DFT results

AlFe2O4 spinel, (111) plane strained biaxially by +1.5%, remaining dimensions unchanged by CHGNet 0.3.0 (machine-learned potential) → energy relative to the unstrained cell -0.026 meV/atom, mean in-plane stress, positive in tension 3.837 GPa
CN3Ti8 (space group C222), +1.2% (001) biaxial strain by GFN1-xTB (tight binding) → energy relative to the unstrained cell 3.125 meV/atom, mean in-plane stress, positive in tension 3.131 GPa
C5Si3 (space group P-43m), -1.5% (001) biaxial strain by WC → energy relative to the unstrained cell 7.733 meV/atom, mean in-plane stress, positive in tension -8.243 GPa
lonsdaleite Ge, (0001) plane strained biaxially by -3%, remaining dimensions unchanged by PBE → energy relative to the unstrained cell 23.47 meV/atom, mean in-plane stress, positive in tension -5.572 GPa
intermetallic TiCoGa5 (space group P4/mmm), uniaxial strain ∥ [001]: -1% by PET-OMAD-S (machine-learned potential) → energy relative to the unstrained cell 0.473 meV/atom, uniaxial stress, positive in tension -1.052 GPa
rock-salt BrRb, -1% (001) biaxial strain by SevenNet-l3i5 (machine-learned potential) → energy relative to the unstrained cell 0.813 meV/atom, mean in-plane stress, positive in tension -0.302 GPa
ordered GeS0.25Se0.75 (space group Pm), uniaxial strain ∥ [100]: +1% by r2SCAN+rVV10 → energy relative to the unstrained cell 0.120 meV/atom, uniaxial stress, positive in tension 0.229 GPa
ordered Ge0.5Si0.5O2 (space group Cmmm), -3% (001) biaxial strain by WC → energy relative to the unstrained cell 25.30 meV/atom, mean in-plane stress, positive in tension -16.11 GPa
tantalum vanadium oxide (TaVO5) (space group P2/m), +2% (001) biaxial strain by PET-MAD-S 1.6 (machine-learned potential) (remark: doubtful: it relaxed to a cell whose proportions differ from the given one's by over 8%) → energy relative to the unstrained cell 2.327 meV/atom, mean in-plane stress, positive in tension 1.161 GPa
intermetallic CoNiAl (space group I4mm), +3% [110] uniaxial strain, lateral dimensions fixed by SevenNet-l3i5 (machine-learned potential) (remark: doubtful: it relaxed to a cell whose proportions differ from the given one's by over 8%) → energy relative to the unstrained cell 8.121 meV/atom, uniaxial stress, positive in tension 7.227 GPa
Chevrel-phase AgMo6S8, +1.5% [1-100] uniaxial strain, lateral dimensions fixed by PET-MAD-S 1.6 (machine-learned potential) → energy relative to the unstrained cell 0.794 meV/atom, uniaxial stress, positive in tension 0.932 GPa
trigonal LiNbO3, uniaxial strain ∥ [0001]: -1.6% by PET-OMat-S+D3(BJ) (machine-learned potential) → energy relative to the unstrained cell 1.476 meV/atom, uniaxial stress, positive in tension -2.798 GPa
intermetallic Li2NiIn (space group F-43m), +1.2% (111) biaxial strain by SevenNet-0 (machine-learned potential) → energy relative to the unstrained cell 1.245 meV/atom, mean in-plane stress, positive in tension 1.109 GPa
ordered Si0.125Ge0.875 (space group P-43m), (111) plane strained biaxially by +1.6%, remaining dimensions unchanged by LDA → energy relative to the unstrained cell 6.561 meV/atom, mean in-plane stress, positive in tension 2.940 GPa
zinc tin oxide (ZnSnO3) (space group C2/m), uniaxial strain ∥ [010]: +2.4% by PBEsol → energy relative to the unstrained cell 4.696 meV/atom, uniaxial stress, positive in tension 5.110 GPa
PTe2TiZr, sheet, uniaxial strain εyy = +1.2%, y in-plane and ⊥ shortest lattice vector by PET-OMat-S (machine-learned potential) → energy relative to the unstrained cell 1.000 meV/atom, uniaxial stress, positive in tension 1.073 N/m